When La4N3F (Cmmm) is calculated with r2SCAN, the reflectance dip wavelength is 600 nm and the R_min at the reflectivity dip is 9 %.
We ran r2SCAN on MnPd15Au4 (P4/mmm) and found that its Fermi-level density of states g(EF) in the presence of SOC is 1.02 per eV per atom.
We ran r²SCAN+rVV10 on C16H22N4NiO10S2 (P-1) and found that its V/N is 9.5 Å³/atom.
We ran r²SCAN + SOC on Tl3NbBr2F6 (P-3m1) and found that its VB spin splitting is 0.00 meV, its VB spin-splitting coefficient α is 0.00 eV Å, its spin-orbit-induced spin splitting in the conduction band is 0.00 meV and its coefficient α of the linear-in-k spin splitting in the conduction band is 0.00 eV Å.
When Sr3Zn4Sn4 (Immm) is calculated with r2SCAN, the N(EF) is 0.26 per eV per atom.
When Ce2PmSm3N6 (C2/m) is calculated with r2SCAN, the net magnetic moment excluding the Pm and Sm 4f moments is 0.00 μB per formula unit.
We ran r2SCAN on YFeCoSi2 (I-4m2) and found that its magnetic moment is 0.04 μB/atom.
When Y2PtGa3 (Cm) is calculated with r2SCAN, the heat of formation is -0.96 eV/atom.
When Rb2KCrI6 (R-3) is calculated with r²SCAN+U+rVV10, the calculated bandgap energy is 1.40 eV.
We ran r2SCAN on ScZrZn2Ga2 (P-3m1) and found that its scandium electric field gradient (Vzz) is -3.19 ×10²¹ V/m², its EFG asymmetry parameter η at the Sc site is 0.00, its Sc quadrupolar coupling magnitude is 17.0 MHz, its frequency of the uppermost Sc NQR line is 3.64 MHz, its zirconium electric field gradient (Vzz) is -8.22 ×10²¹ V/m² and its EFG asymmetry parameter η at the Zr site is 0.00.
We ran r²SCAN+U on SnV3O9 (Cc) and found that its width of the fully spin-polarized energy window below the VBM is 2.40 eV and its width of the fully spin-polarized energy window above the CBM is 0.30 eV.
When Ta3VGe2C2 (P3m1) is calculated with r2SCAN, the V/N is 13.6 Å³/atom.
When CaLa2Ni3Pt6 (R-3m) is calculated with r2SCAN, the mean net atomic charge of Ca from Bader analysis is 1.45 e, the mean net atomic charge of La from Bader analysis is 1.53 e, the mean net atomic charge of Ni from Bader analysis is 0.10 e and the mean net atomic charge of Pt from Bader analysis is -0.80 e.
We ran r2SCAN on CaRu2As2 (I4/mmm) and found that its ħω_p (intraband, unscreened) is 3.82 eV, its minimum Drude plasma frequency over polarization directions is 3.40 eV, its solar absorptance of an opaque sample is 52 %, its luminous transmittance of a 10 nm thick film is 27 % and its avg. Im ε_inter for λ from 800 to 2500 nm is 14.
We ran r2SCAN on Ca2RuIr3Si4 (P-4m2) and found that its heat of formation is -0.92 eV/atom.
When Ba3Sn2As4 (P2_1/c) is calculated with r²SCAN+rVV10, the 46 component of the elastic stiffness tensor in Voigt notation is 9.6 GPa.